Computed values

Compound	Space group	Case	Theory	Remark	Result	lab value
GeO6Si2	C2	neutral vacancy on the germanium sublattice (V_Ge), 36-atom cell	r²SCAN	-	average outward movement of the atoms coordinating the defect site 0.025 Å; maximum displacement of a host atom from its unrelaxed position 0.178 Å	-
O6ReW	P4/mmm	neutral copper interstitial (Cu_i), 32-atom cell	GGA-PBE	-	density of states within about 0.4 eV of the Fermi energy 0.256 states/eV per atom	-
GaN	R-3m	(11-20) slab, 9.4 Å film	GGA-PBEsol	-	ionization energy 4.38 eV	GaN (P63mc): ionisation energy = 7.5 eV (p-type; sum of electron affinity and band gap)
Pt3S2Se4	R3	-	r2SCAN+D3(BJ)-ATM	doubtful: it relaxed to a cell whose proportions differ from the given one's by over 8%	ΔHf -0.47 eV atom⁻¹	-